Calculated properties

Calculations on tetragonal ScAuTe [P4/nmm, no. 129] with r2SCAN yield an E$_{f}$ of -0.95 eV/atom.

With r2SCAN+U+rVV10, we obtain for the (010) surface of Na2WOF6 [Cm] (remark: perhaps lowered by a distortion) an E$_{surf}$ of 0.37 J m⁻².

With r2SCAN+U, we obtain for cubic copper oxyselenite (temperature: 300) a four-phonon contribution to the total scattering rate of heat-carrying phonons at room temperature (BTE, r2SCAN+U) of 34.5 % and a r2SCAN+U BTE phonon MFP at 50% thermal conductivity accumulation at room temperature of 5.9 nm.

With derived from AMSET without the carriers' screening of phonons (r2SCAN's bands fitted to HSE06's, with spin-orbit coupling), and from the phonons' Boltzmann equation (r2SCAN+U), we obtain for monoclinic WZn$_{2}$O$_{4}$ [C2/c, no. 15] a maximum p-type thermoelectric figure of merit at 600 K (κ$_{L}$ scaled from 300 K) of 0.23.

Calculations on cubic TlAuZr [F$\bar{4}$3m, no. 216] with r2SCAN yield a volume per atom of 23.1 A^3/atom.

Calculations on rhombohedral GaSc$_{2}$S$_{4}$ [R$\bar{3}$m, no. 166] with a learned potential, at 300 K with vibrations, on a structure that the potential relaxed and DFT didn't yield a volume at room temperature from a machine-learned potential including vibrational effects of 24.52 A^3/atom.

With r2SCAN, we obtain for tetragonal Hf$_{11}$Mg$_{4}$N$_{16}$ [I4/mmm, no. 139] a total magnetic moment per atom of 0.00 μB/atom.

With r2SCAN+U, we obtain for orthorhombic Cu$_{2}$La$_{2}$O$_{5}$ [Pnma, no. 62] a ρ of 6.95 g/cm3 and an energy relative to the most stable decomposition products of 23 meV per atom.

With HSE06+D3, we obtain for trigonal W$_{15}$Te$_{6}$Se$_{10}$S$_{14}$ [P3, no. 143] a volume per atom of 19.3 A^3/atom.

Calculations on GaSbO4 [Cmmm] (temperature: 300) with HSE06 yield a HSE06 lattice thermal conductivity κ$_{lat}$ in the c direction at room temperature from the phonon Boltzmann equation of 44.54 W/(m·K).

With Boltzmann equation in r2SCAN+rVV10, we obtain for monoclinic Ga$_{2}$Cu$_{2}$Te$_{3}$Se [C2, no. 5] a Wigner coherence term as a fraction of the total lattice thermal conductivity at room temperature (r2SCAN, Boltzmann transport) of 0.82 %, a κ$_{ph}$ anisotropy ratio (max/min, 300 K, r2SCAN-BTE) of 1.06, a worst-direction phonon thermal conductivity k$_{ph}$ at room temperature (Boltzmann transport, r2SCAN) of 9.77 W/(m·K), a mean relative spectral width of the phonon modes at room temperature from Boltzmann transport theory at the r²SCAN level of 1.30 % and a BTE-calculated mean phonon thermal conductivity κ$_{ph}$ at room temperature using the r²SCAN functional of 9.99 W/(m·K).

Calculations on rhombohedral Ir$_{9}$MgSc$_{6}$Lu$_{2}$ [R$\bar{3}$, no. 148] with r2SCAN yield a G of 82 GPa and an E of 213 GPa.

Calculations on orthorhombic Cd$_{2}$MgCaO$_{4}$ [Pmn2$_{1}$, no. 31] with r2SCAN (remark: without LO-TO splitting) yield a highest-frequency Γ mode without LO–TO splitting of 542 cm⁻¹.

Calculations on orthorhombic strontium hafnate [Pnma, no. 62] with r2SCAN yield a total magnetic moment per atom of 0.00 μB/atom.

With r2SCAN, we obtain for KNa3Ba4Mg4Ga4Se16 [I-4] an E$_{f}$ of -1.47 eV/atom.

Calculations on trigonal Bi$_{8}$Cu$_{3}$LiTe$_{2}$ [P3m1, no. 156] with r2SCAN+rVV10 yield a ρ of 8.66 g/cm3, an energy relative to the most stable decomposition products of 94 meV per atom, an atomisation energy per atom of 2.90 eV/atom and an electronic DOS g(E$_{F}$) of 0.093 per eV per atom.

Calculations on rhombohedral ScLaTe$_{2}$ [R$\bar{3}$m, no. 166] with r2SCAN yield a total magnetic moment per atom of 0.00 μB/atom.

With PBEsol, we obtain for Ti3Se4 [P63/m] a volume per atom of 20.7 A^3/atom.

Calculations on tetragonal ZnBa$_{2}$N$_{2}$ [I4/mmm, no. 139] with r2SCAN yield a ρ of 5.43 g/cm3, an energy relative to the most stable decomposition products of -55 meV per atom and an atomisation energy per atom of 3.64 eV/atom.

Calculations on tetragonal Re$_{4}$Ta$_{5}$Ti [P4/mmm, no. 123] with r2SCAN yield a total magnetic moment per atom of 0.00 μB/atom.

Calculations on rhombohedral Ti$_{8}$Hg$_{6}$PbSrO$_{24}$ [R$\bar{3}$, no. 148] with r2SCAN yield a volume per atom of 11.7 A^3/atom.

Calculations on hexagonal BeZr$_{3}$B$_{5}$ [P$\bar{6}$m2, no. 187] (spin-orbit: if heavy) with r2SCAN yield a minimum over directions of the phonon-limited resistivity ρ at room temperature (r2SCAN, with SOC correction if any) of 8.61 micro-ohm cm, a resistivity along the most resistive direction divided by that along the least resistive (r²SCAN, any spin-orbit correction included) of 1.36, an electrical resistivity due to phonon scattering at 77 K in the Ziman approximation, using r2SCAN with any correction for spin-orbit interaction of 0.49 micro-ohm cm, a temperature coefficient of the phonon-limited resistivity at room temperature of 0.506 % per K, a τ$_{Drude}$ (300 K, r2SCAN, SOC-corrected where applicable) of 20.1 fs and a Drude plasma energy at the r2SCAN level, with any correction for the spin-orbit interaction of 5.08 eV.

Calculations on rhombohedral Zr$_{2}$HfSrN$_{4}$ [R3m, no. 160] with the bands' velocities (r2SCAN, with PBEsol's spin-orbit correction) yield a Drude plasma energy at the r2SCAN level, with any correction for the spin-orbit interaction of 4.67 eV.

With r2SCAN, we obtain for the (110) surface of Na4AgAu [I422] an E$_{surf}$ of 0.37 J m⁻².

Calculations on tetragonal RuNa$_{4}$Ge [P4/nmm, no. 129] with r2SCAN yield a ρ of 2.49 g/cm3, an atomisation energy per atom of 2.50 eV/atom and an electronic DOS g(E$_{F}$) of 0.498 per eV per atom.

With phonons alone in r2SCAN, at 300 K, we obtain for monoclinic TcCr$_{3}$B$_{8}$ [Pm, no. 6] (spin-orbit: if heavy) an intrinsic (phonon-limited) resistivity ρ$_{e}$-ph at room temperature (r²SCAN plus SOC correction, if any) of 14.35 micro-ohm cm and an electron mean free path λ at room temperature (r2SCAN, with any SOC correction) of 9.0 nm.

With HSE06, we obtain for tetragonal gallium(III) nitride [P4$_{2}$/mnm, no. 136] a total magnetic moment per atom of 0.00 μB/atom.

With the Boltzmann equation for a metal (on r2SCAN's electron-phonon coupling, with PBEsol's spin-orbit correction), we obtain for TaMo [Imma] (spin-orbit: if heavy) a resistivity due to electron-phonon scattering at room temperature of 7.54 micro-ohm cm, a minimum over directions of the phonon-limited resistivity ρ at room temperature (r2SCAN, with SOC correction if any) of 6.08 micro-ohm cm, a resistivity along the most resistive direction divided by that along the least resistive (r²SCAN, any spin-orbit correction included) of 1.91, an electron mean free path λ at room temperature (r2SCAN, with any SOC correction) of 13.4 nm, a τ$_{Drude}$ (300 K, r2SCAN, SOC-corrected where applicable) of 16.4 fs and a r2SCAN square-wire resistivity ρ (w = 8 nm, T = 300 K, any SOC correction included) of 15.6 micro-ohm cm.

With r2SCAN+U, we obtain for La2CrO6 [C2/c] a G of 37 GPa and an E of 101 GPa.

Calculations on cubic Be$_{2}$AuCu [Fm$\bar{3}$m, no. 225] with r2SCAN yield a ρ of 10.34 g/cm3, an energy relative to the most stable decomposition products of 15 meV per atom, an atomisation energy per atom of 3.86 eV/atom and an electronic DOS g(E$_{F}$) of 0.23 per eV per atom.

With r2SCAN+rVV10, we obtain for rhombohedral Bi$_{17}$Te$_{2}$ [R$\bar{3}$m, no. 166] a K$_{0}$ of 36 GPa.

Calculations on Zn13Sb10 [C2] (temperature: 600, bands: hse06, doping: 19) with Boltzmann transport with scattering in proportion to the density of states (r2SCAN's bands fitted to HSE06's, with spin-orbit coupling) yield an n-type Seebeck coefficient S (10¹⁹ cm⁻³, 600 K, DOS-proportional scattering) of -270 μV K⁻¹ and a Seebeck coefficient at 600 K and a hole concentration of 10¹⁹ cm⁻³ (scattering rate proportional to the DOS) of 246 μV K⁻¹.